| Compound | Space group | Functional | Largest long-lived d-shell local moment in the paramagnetic state [μ_B] | Largest unscreened (instantaneous) d-shell local moment [μ_B] | Quasiparticle mass enhancement |
|---|---|---|---|---|---|
| Bi1 O3 Ru1 | No. 221 | PBEsol+DMFT | 0.540 | 1.389 | 1.726 |